{"formula": "Ga4PAs2Sb", "sg": "Amm2", "xc": "PET-OMat-S (machine-learned potential)", "lowest zone-center optical phonon frequency (negative if imaginary) [cm⁻¹]": 43.44}
{"formula": "NaCrSe2", "sg": "R-3m", "case": "+4.5% shear strain between [0001] and [1-100]", "xc": "LDA", "lowest zone-center optical phonon frequency (negative if imaginary) [cm⁻¹]": 111.0}